Hf2TiVO8 (P2), +2.4% uniaxial strain along [010] by MACE-MPA-0 (machine-learned potential) → E<sub>strain</sub> 3.488 meV/atom, σ (uniaxial, tension positive) 3.641 GPa
monoclinic Ta<sub>4</sub>S<sub>3</sub>Se<sub>5</sub> (#6), (001)-plane biaxial strain: +1%, cell clamped out of plane by PBE+D3(BJ) → E<sub>strain</sub> 2.462 meV/atom, average in-plane stress (tensile positive) 2.228 GPa